Calculated properties

[r2SCAN meta-GGA] NiBe₃ (P6₃/mmc): atomic volume = 8.3 A^3/atom
[r2SCAN meta-GGA] delafossite AgRhO₂: ΔH_f = -0.72 eV per atom
[HSE06 hybrid DFT] ZnMnSe₂ (P4̄m2): calculated minimum vertical gap between the valence and conduction bands = 2.84 eV
[HSE06 hybrid DFT] SrSO4 (I41/a): calculated minimum vertical gap between the valence and conduction bands = 8.17 eV